{"compound": "FeRu3", "space_group": "C2/m", "method": "MACE-MPA-0 (machine-learned potential)", "remark": "not the ground state", "heat of formation [eV/atom]": 0.14}
{"compound": "ruthenium monosilicide (RuSi)", "space_group": "#71", "method": "DFT-r2SCAN", "lowest zone-center optical phonon frequency (negative if imaginary) [1/cm]": 184.2}
{"compound": "CuGaHg2SSe3", "space_group": "#8", "method": "r2SCAN+SOC", "volume per atom [Å3/atom]": 24.4}
{"compound": "Ge4TaV4W3", "space_group": "#107", "method": "MACE-MPA-0 (machine-learned potential)", "ω_max(Γ) of the simulation cell [1/cm]": 285.1}
{"compound": "InAlSb2", "space_group": "P3m1", "method": "DFT (LDA)", "computed min. direct gap [eV]": 0.261}
{"compound": "MoNbW4", "space_group": "#156", "method": "DFT-PBEsol", "bulk elastic modulus [GPa]": 291}
{"compound": "Bi4Sb2S3", "space_group": "P-3m1", "system": "+2.25% biaxial strain in the (0001) plane", "method": "DD-r2SCANH", "computed min. direct gap [eV]": 0.829}
{"compound": "SrCaN4", "space_group": "C2", "system": "-1% uniaxial strain along [010]", "method": "MACE-MPA-0 (machine-learned potential)", "remark": "without LO-TO splitting", "highest phonon wavenumber at q = 0 (without LO–TO splitting) [1/cm]": 1480}
{"compound": "InSbSe3", "space_group": "Cmc21", "system": "+3% uniaxial strain along [100]", "method": "r2SCAN+D3(BJ)", "lowest zone-center optical phonon frequency (negative if imaginary) [1/cm]": 37.76}
{"compound": "Au2CaMg", "space_group": "#123", "method": "MS-B86bl", "heat of formation [eV/atom]": -0.69}
{"compound": "Mg6CdO7", "space_group": "R-3m", "method": "DFT-PBEsol", "static εr": 11.7}
{"compound": "AlIn2GaS2Se4", "space_group": "P1", "method": "PET-OMat-S (machine-learned potential)", "volume per atom [Å3/atom]": 27.6}